DFT results

With r²SCAN+rVV10, we obtain for HgZn3Si21P3 [P-3m1] an energy of formation of 0.0 eV per atom.